DFT results

Q: What does r2SCAN give for the (11-20) surface of SrNiAl2 in R3m (4.2 Å film)?
A: The surface energy is 1.1 J/m².

Q: What does r2SCAN give for neutral antisite In on the Pt sublattice (InPt) (site 2 of 3) in La2Pt4InSi3 in P-4m2 (supercell of 30 atoms)?
A: The density of states within about 0.4 eV of the Fermi level is 0.452 states/eV per atom.

Q: What does r2SCAN+rVV10 give for a neutral La vacancy in La2ZnVO6 in R-3 (30-atom cell)?
A: The net spin moment of the cell is 0.000 μB and the largest spin moment on one atom is 0.000 μB.

Q: What does SevenNet-0 (machine-learned potential) give for Zr2MoB6 in P6/mmm?
A: The lowest optical phonon at the zone centre (negative if imaginary) is 155.2 cm⁻¹.

Task: estimate the PBEsol result for a (11-20)-oriented MnCoGe surface in P63/mmc (6.0-Å-thick slab).
Answer: surface energy 2.0 J/m²

Task: estimate the PBEsol result for a (010)-oriented Yb2OS2 surface in P21/c (13.4-Å-thick slab).
Answer: surface energy 1.3 J/m²

Q: What does PBEsol+DMFT give for Pt6NbAl8 in Cm (mid pair)?
A: The largest lasting moment of a d shell in the paramagnet is 0.203 μB and the largest instantaneous moment of a d shell is 1.730 μB.

Q: What does HSE06 give for a neutral Nb vacancy defect (VNb) in LaGe2NbO8 in I-4 (60-atom cell, μi = μi(pure element)) (remark: doubtful: it includes the strain energy of another functional's geometry)?
A: The defect formation energy is 15.0 eV.

Q: What does rev-vdW-DF2 give for the (110) surface of AgCuAl3 in I4mm (11.9 Å film) (remark: doubtful: it includes the strain energy of another functional's geometry)?
A: The surface energy is 1.2 J/m².

Q: What does AM05 give for a (110)-oriented Y8Al surface in I4/mmm (14.8-Å-thick slab)?
A: The density of states within about 0.2 eV of the Fermi level is 1.545 states/eV per atom.

Q: What does PBEsol give for a Sc dopant on a Co site (ScCo) in L21 MnCo2Al (substitution level 1/16)?
A: The density of states within about 0.4 eV of the Fermi level is 0.642 states/eV per atom, the spin polarisation near the Fermi level is 62.23 %, the net spin moment of the cell is 32.11 μB and the largest spin moment on one atom is 2.631 μB.

Task: estimate the LDA result for Sc2ZnGa in Fm-3m.
Answer: density of states within about 0.4 eV of the Fermi level 0.663 states/eV per atom

Task: estimate the r2SCAN result for In2Al2N3As in Pm.
Answer: lattice constant a 6.065 Å, lattice constant b 3.437 Å and lattice constant c 11.72 Å

Task: estimate the HSE06 result for a (100)-oriented CaTiN2 surface in Pmmn (7.2-Å-thick slab).
Answer: surface energy 1.3 J/m²

Task: estimate the PBEsol result for a neutral Co vacancy defect (VCo) in škáchaite (CaCoC2O6) (40-atom cell, μi = μi(pure element)) (remark: doubtful).
Answer: defect formation energy 1.0 eV

Q: What does HSE06 give for a (10-10)-oriented Pd4Cu3Ga2 surface in P-3m1 (14.5-Å-thick slab)?
A: The density of states within about 0.2 eV of the Fermi level is 0.214 states/eV per atom.

Task: estimate the MACE-MPA-0 (machine-learned potential) result for Y8O3N3 in C222.
Answer: energy of formation -2.0 eV per atom

Q: What does r2SCAN give for a Bi dopant on a Te site (BiTe) (next to 1 Cd and 3 Hg) in Cd2HgZnTe4 in R3m (substitution level 1/16) (remark: doubtful: the moment doesn't fit the electron count, so bands are partly filled on this k-mesh)?
A: The net spin moment of the cell is 0.556 μB and the largest spin moment on one atom is 0.132 μB.

Task: estimate the r2SCAN+rVV10 result for the (010) surface of NiCu2Sn4 in C2/m (4.1 Å film).
Answer: density of states within about 0.2 eV of the Fermi level 0.527 states/eV per atom

Task: estimate the LDA result for a (110)-oriented RuNi2Cu surface in P4/mmm (7.3-Å-thick slab).
Answer: work function 4.9 eV

Q: What does r2SCAN give for a (10-10)-oriented In3Ga4Ge2 surface in P-62m (18.8-Å-thick slab)?
A: The mean distance to the nearest neighbour is 2.774 Å, the distance between the film's outermost nuclei is 17.58 Å and the shortest distance between two atoms is 2.610 Å.

Q: What does optB88-vdW give for Pt substituting for Pd (next to 4 Ag, 2 Nb and 6 Pd) in NbPd5Ag2 in I4/mmm (1 in 20) (remark: doubtful: it includes the strain energy of another functional's geometry)?
A: The substitution energy is -0.2 eV.

Q: What does r2SCAN give for NbMoCr2C2 in P4mm?
A: The density of states within about 0.4 eV of the Fermi level is 0.629 states/eV per atom.

Task: estimate the HISS result for Nb4BC7 in P-6m2 (remark: doubtful: the cell and its end members may not have kept one structure).
Answer: energy of mixing from NbB2 and NbC2 in the P63/mmc structure -80.62 meV/atom

Task: estimate the r2SCAN+rVV10 result for a Ta dopant on a Sc site (TaSc) (site 2 of 2) in Sc3ZrPd12 in P4/mmm (substitution level 1/6).
Answer: substitution energy 1.1 eV

Q: What does r2SCAN give for Nb substituting for Cd in chalcopyrite CdGeAs2 in I-42d (1 in 10)?
A: The lattice constant a is 5.961 Å, the lattice constant c is 11.37 Å, the mean distance from the doped site to its 4 nearest neighbours is 2.527 Å and the change in volume per atom is 0.002 %.

Task: estimate the HSE06 result for a neutral Si-on-P antisite in Ca2Cu4Si3P in P4mm (40-atom cell).
Answer: density of states within about 0.4 eV of the Fermi level 0.215 states/eV per atom

Q: What does LDA give for a Ru dopant on a Bi site (RuBi) (site 2 of 2) in SrBi2O4 in C2/m (substitution level 1/8) (remark: doubtful)?
A: The calculated widest gap near the Fermi level is 0.907 eV.

Q: What does r2SCAN give for a Cd dopant on a Ru site (CdRu) in Ru3Sn7 in Im-3m (substitution level 1/12)?
A: The lattice constant a is 9.456 Å, the mean distance from the doped site to its 9 nearest neighbours is 2.980 Å and the change in volume per atom is 1.625 %.

Task: estimate the r2SCAN result for Nb2Ru in I4/mmm.
Answer: density of states within about 0.2 eV of the Fermi level 0.858 states/eV per atom and mean Fermi velocity 4.176 10⁵ m/s

Q: What does HSE06 give for a neutral In vacancy defect (VIn) in Au4In in C2/m (In-rich case, periodic cell with 30 atoms) (remark: doubtful: it includes the strain energy of another functional's geometry)?
A: The defect formation energy is 1.3 eV.

Task: estimate the r2SCAN result for the (110) surface of Sr2OTe in Cmcm (8.1 Å film).
Answer: electron affinity 1.8 eV